Calculated properties

Task: estimate the r2SCAN+D3(BJ)-ATM result for triclinic Ta₃Li₃O₈N (P1) (intermediate pair).
Answer: theoretical widest gap near the Fermi level 3.497 eV and theoretical gap between filled and empty levels 3.497 eV

Task: estimate the HSE06+D3(BJ) result for Ir_Mo in molybdenite (MoS₂) (P6₃/mmc) (1 of 8 replaced).
Answer: theoretical widest gap near the Fermi level 0.570 eV and theoretical gap between filled and empty levels 0.000 eV